Computed values

Task: estimate the r2SCAN meta-GGA result for tetragonal La4RuAg3 [P4/mmm, #123].
Answer: energy of formation -0.24 eV per atom

Q: What does r2SCAN meta-GGA give for tetragonal HfIr2Zn [P4/mmm, #123]?
A: The energy of formation is -0.77 eV per atom.